Computed values

Cr2Ni9Pd [P4/mmm]
functional: r2SCAN meta-GGA
ρλ product along the least favorable axis: 20.8 ×10⁻¹⁶ Ω m²
current spin polarisation P: 2 %

Y2MnCuC [P4/mmm]
functional: r2SCAN meta-GGA
zz component of the Y electric-field-gradient tensor in its principal axis system: -19.0 ×10²¹ V/m²
asymmetry parameter of the electric field gradient at Y: 0.19
zz component of the Mn electric-field-gradient tensor in its principal axis system: -20.0 ×10²¹ V/m²
asymmetry parameter of the electric field gradient at Mn: 0.00
magnitude of C_Q(Mn): 159 MHz
max. NQR freq. (Mn): 47.8 MHz

MnCm6Si2S14 [P3]
functional: r2SCAN meta-GGA
energy offset ΔE to the next same-spin valence band: 0.00 eV

K2Ca2NpO6 [C2/m]
functional: HSE06 hybrid DFT
computed direct band gap: 4.33 eV

Y2Pd4GeSi3 [P-4m2]
functional: r2SCAN meta-GGA
Y 4d PDOS at E_F (states/eV/Y atom): 0.66
Pd 4d PDOS at E_F (states/eV/Pd atom): 0.26
Ge 4s PDOS at E_F (states/eV/Ge atom): 0.10
Ge 4p PDOS at E_F (states/eV/Ge atom): 0.24
Si 3p PDOS at E_F (states/eV/Si atom): 0.41

YTaRu2 [Fm-3m]
functional: r2SCAN meta-GGA
CIE 1976 lightness: 76
a* value: 3
CIELAB b* (+ yellow, − blue): -1
chroma C*: 3

SrCaCu [Cmcm]
functional: r2SCAN meta-GGA
remark: metallic, and in good metals electrons carry most of the heat
Pugh's ratio B/G: 1.88
speed of longitudinal sound waves: 3.48 km s⁻¹
sound velocity v_T (shear mode): 1.94 km s⁻¹
Debye velocity: 2.16 km s⁻¹
Θ_D: 199 K
minimum lattice thermal conductivity: 0.39 W/(m·K)

ScZn3 [Cmcm]
functional: r2SCAN meta-GGA
occupation n_3d per Sc atom: 2.2
occupied Sc 3d band center relative to the Fermi level: -1.56 eV
occupation n_3d per Zn atom: 10
occupied Zn 3d band center relative to the Fermi level: -7.38 eV

Hf2Zn3Al [P63/mmc]
functional: r2SCAN meta-GGA
computed E_gap: 0.00 eV

BaCaN [R3m]
functional: r²SCAN+rVV10
compression modulus: 29 GPa

SnV2O6 [P-31m]
functional: r2SCAN meta-GGA
ΔE_f: -2.33 eV/atom

K2NaVOF5 [I4mm]
functional: r²SCAN+U
volume per atom: 14.1 A^3/atom